Calculated properties

TaMo3CN (Imm2, no. 44) / PBEsol / isotropic aggregate VP: 6.773 km/s / transverse wave speed cT in a polycrystalline solid: 3.858 km/s / Debye temperature ΘD from the average sound velocity: 554.1 K
TaGeAs (P3212, no. 153) / HSE12s / DOS near EF (about ±0.4 eV): 0.360 states/eV per atom / Hill-averaged shear modulus GH: 87.34 GPa / E_Hill: 222.4 GPa / Γ-point frequency of the computational cell's topmost phonon branch: 244.4 cm^-1 / Hill-averaged Poisson ratio: 0.273 / isotropic aggregate VP: 4.993 km/s
NaLaTiO4 (P4/nmm, no. 129) / r2SCAN (remark: without LO-TO splitting) / highest phonon wavenumber at q = 0 (without LO–TO splitting): 914 cm^-1
gallium tantalate (GaTaO4) (Cmmm, no. 65) / PBEsol / lowest zone-centre optic mode frequency (negative when imaginary): 91.17 cm^-1 / direction-averaged optical dielectric constant: 5.150 / polarization-averaged long-wavelength refractive index: 2.269